First-principles data

gaseous Zr(NH2)3, name: triamidozirconium
functional: binary-encounter-Bethe (BEB) theory on G0W0 levels//ωB97X-D3(BJ)
remark: not checked against measurements
total electron-impact ionization cross section at 8 eV: 0.659 Å²
total electron-impact ionization cross section at 10 eV: 1.33 Å²
total electron-impact ionization cross section at 12 eV: 2.51 Å²
total electron-impact ionization cross section at 15 eV: 4.47 Å²
total electron-impact ionization cross section at 20 eV: 7.56 Å²
total electron-impact ionization cross section at 30 eV: 11.4 Å²

Ga-Zn-O in the amorphous phase (Ga:Zn at. ratio 2:1), O atom (neighbours Ga at 1.99 Å (which has 5 O), Zn at 1.99 Å (4 O), Ga at 2.02 Å (5 O), Zn at 2.13 Å (4 O)), pristine structure from quench run 4, 1 eV line broadening, absolute energy scale set by the measured peak of ZnO
functional: r2SCAN with half a core hole
remark: such values missed their lab check; a learned potential made the glass
onset of the O K-edge absorption (where the cross-section reaches 0.25 Mb): 532.41 eV
centroid of the O K-edge absorption (over 528 to 548 eV): 538.87 eV
peak energy of the O K-edge absorption (1st of 2 peaks): 534.7 eV
peak energy of the O K-edge absorption (2nd of 2 peaks): 543.5 eV